Calculated properties

We ran DFT (PBEsol) on tantalum niobium germanide (Ta8Nb2Ge5) [C2/m] and found that its volumetric mass density is 12.47 g/cm³, its mean nearest-neighbor separation is 2.625 Å, its a-axis lattice constant is 20.52 Å, its cell parameter along the b axis is 3.297 Å, its length of lattice vector c is 8.023 Å and its interaxial angle β in the conventional cell is 101.5 degrees.
When AuSbBiCl [P3m1] is calculated with PBE+D3(BJ), the volumetric mass density is 9.249 g/cm³, the mean nearest-neighbor separation is 2.653 Å, the a-axis lattice constant is 3.354 Å, the length of lattice vector c is 20.75 Å and the average distance from the Bi site to its 4 nearest neighbors is 3.088 Å.
We ran DFT (PBEsol) on sodium copper cadmium telluride (NaCuCdTe2) [P-4m2] and found that its volumetric mass density is 5.504 g/cm³, its mean nearest-neighbor separation is 2.808 Å, its a-axis lattice constant is 4.503 Å, its length of lattice vector c is 6.758 Å and its average distance from the Cd site to its 4 nearest neighbors is 2.826 Å.
When Hf2ZrGeO8 [P2] is calculated with r2SCAN meta-GGA, the volumetric mass density is 6.863 g/cm³, the mean nearest-neighbor separation is 1.971 Å, the a-axis lattice constant is 5.514 Å, the cell parameter along the b axis is 5.526 Å, the length of lattice vector c is 5.836 Å and the interaxial angle β in the conventional cell is 118.0 degrees.
We ran PBE+D3(BJ) on SbBiNAs [R3m] and found that its volumetric mass density is 8.193 g/cm³, its mean nearest-neighbor separation is 2.537 Å, its a-axis lattice constant is 3.802 Å, its length of lattice vector c is 20.39 Å and its average distance from the Bi site to its 3 nearest neighbors is 2.393 Å.
When antifluorite lithium sulphide (biaxially strained by -2% in the (001) plane) is calculated with DFT (PBEsol), the volumetric mass density is 1.740 g/cm³, the mean nearest-neighbor separation is 2.424 Å, the d_min(S–first shell) is 2.424 Å, the distance from S to its farthest first-shell neighbor is 2.424 Å and the ε_⊥ (normal to the (001) plane) is 0.979 %. When unstrained Li2S (Fm-3m) is measured, the density is 1.66 g/cm³.
We ran DFT (PBEsol) on intermetallic CoCu2Al6 [P-3m1] and found that its volumetric mass density is 4.151 g/cm³, its mean nearest-neighbor separation is 2.428 Å, its a-axis lattice constant is 4.008 Å, its length of lattice vector c is 10.01 Å and its average distance from the Co site to its 8 nearest neighbors is 2.426 Å.
When strontium hafnium tantalum oxide (Sr3Hf2TaO9) [P-3m1] is calculated with DFT (PBEsol), the volumetric mass density is 7.754 g/cm³, the mean nearest-neighbor separation is 2.188 Å, the a-axis lattice constant is 5.759 Å, the length of lattice vector c is 7.045 Å and the average distance from the Ta site to its 6 nearest neighbors is 2.001 Å.
We ran DFT (PBEsol) on Co (cobalt) [Fd-3m] and found that its volumetric mass density is 8.947 g/cm³, its mean nearest-neighbor separation is 2.394 Å, its a-axis lattice constant is 6.403 Å and its minimum pair distance r_min around Co sites is 2.264 Å. Measurements on Co (hexagonal, P63/mmc) find a density of 8.9 g/cm³ (298 K).
We ran DFT (PBEsol) on NiSi (nickel monosilicide) [P4/mmm] and found that its volumetric mass density is 6.495 g/cm³, its mean nearest-neighbor separation is 2.434 Å, its a-axis lattice constant is 2.827 Å, its length of lattice vector c is 2.776 Å and its average distance from the Ni site to its 7 nearest neighbors is 2.434 Å. Measurements on NiSi (Pnma) find a density of 5.93 g/cm³.
When cubic PbVO3 [Pm-3m] (collinear AFM, moments changing sign from one (110) plane to the next) is calculated with DFT (PBE), the volumetric mass density is 8.577 g/cm³ and the mean nearest-neighbor separation is 2.109 Å.
When silver telluride (AgTe) [F-43m] is calculated with DFT (PBE), the volumetric mass density is 6.161 g/cm³, the mean nearest-neighbor separation is 2.742 Å, the a-axis lattice constant is 6.332 Å and the minimum pair distance r_min around Ag sites is 2.742 Å. In experiments on AgTe (empressite, Pnma), the density is 7.51 g/cm³ (natural massive mineral).
We ran DFT (PBE) on iron carbide (Fe4C) [P-43m] and found that its volumetric mass density is 6.832 g/cm³, its mean nearest-neighbor separation is 1.798 Å, its a-axis lattice constant is 3.853 Å and its average distance from the C site to its 4 nearest neighbors is 1.798 Å. As measured, it has a = 3.878 Å.
When barium calcium hafnium oxide (BaCaHf2O6) [Pm] is calculated with DFT (PBEsol), the volumetric mass density is 7.431 g/cm³, the mean nearest-neighbor separation is 2.145 Å, the a-axis lattice constant is 4.163 Å, the cell parameter along the b axis is 5.818 Å, the length of lattice vector c is 5.816 Å and the interaxial angle β in the conventional cell is 90.62 degrees.
When NaGeI3 [Pm-3m] is calculated with DFT (PBEsol), the volumetric mass density is 4.150 g/cm³, the mean nearest-neighbor separation is 3.116 Å, the a-axis lattice constant is 5.755 Å and the average distance from the Na site to its 12 nearest neighbors is 4.069 Å.
When gallium aluminum oxide (GaAlO3) [R3c] is calculated with DFT (PBEsol), the volumetric mass density is 5.280 g/cm³, the mean nearest-neighbor separation is 1.885 Å, the a-axis lattice constant is 4.888 Å, the length of lattice vector c is 13.20 Å and the average distance from the Ga site to its 6 nearest neighbors is 2.003 Å.
When TaW4CN4 [P-6m2] is calculated with DFT (PBE), the volumetric mass density is 15.61 g/cm³, the mean nearest-neighbor separation is 2.198 Å, the a-axis lattice constant is 2.901 Å, the length of lattice vector c is 14.37 Å and the average distance from the W site to its 6 nearest neighbors is 2.201 Å.
We ran DFT (PBEsol) on B2 HfRu [Pm-3m] (biaxially strained by -3% in the (110) plane) and found that its volumetric mass density is 14.55 g/cm³, its mean nearest-neighbor separation is 2.696 Å, its d_min(Ru–first shell) is 2.696 Å, its distance from Ru to its farthest first-shell neighbor is 2.800 Å and its ε_⊥ (normal to the (110) plane) is 2.559 %.
We ran DFT (PBE) on calcium cadmium cobalt oxide (CaCdCo4O8) [F-43m] (biaxially strained by +1% in the (001) plane) and found that its volumetric mass density is 5.623 g/cm³, its mean nearest-neighbor separation is 1.973 Å, its d_min(Co–first shell) is 1.935 Å, its distance from Co to its farthest first-shell neighbor is 1.969 Å and its ε_⊥ (normal to the (001) plane) is -1.585 %.
When In4SbBi3 [Pmma] (Pmma site ordering, fraction of unlike pairs = 25%) is calculated with DFT (PBE), the volumetric mass density is 8.166 g/cm³, the mean nearest-neighbor separation is 3.097 Å, the a-axis lattice constant is 7.023 Å, the cell parameter along the b axis is 7.026 Å and the length of lattice vector c is 9.958 Å.
When Pb4S3Se [I4/mmm] is calculated with DFT (PBEsol), the volumetric mass density is 7.913 g/cm³, the mean nearest-neighbor separation is 2.956 Å, the a-axis lattice constant is 5.950 Å and the length of lattice vector c is 23.80 Å.
We ran DFT (PBEsol) on strontium tin titanium oxide (Sr2SnTiO6) [P4/mmm] and found that its volumetric mass density is 5.752 g/cm³, its mean nearest-neighbor separation is 2.123 Å, its a-axis lattice constant is 3.989 Å, its length of lattice vector c is 7.943 Å and its average distance from the Sn site to its 6 nearest neighbors is 2.016 Å.
We ran DFT (PBE) on NiWF6 [R-3] (remark: doubtful) and found that its volumetric mass density is 5.339 g/cm³, its mean nearest-neighbor separation is 1.961 Å, its a-axis lattice constant is 5.201 Å, its length of lattice vector c is 14.20 Å and its average distance from the Ni site to its 6 nearest neighbors is 2.113 Å.
We ran DFT (PBEsol) on tantalum niobium iodide (TaNbI8) [P422] and found that its volumetric mass density is 4.871 g/cm³, its a-axis lattice constant is 8.244 Å, its length of lattice vector c is 6.466 Å and its average distance from the I site to its 5 nearest neighbors is 3.280 Å.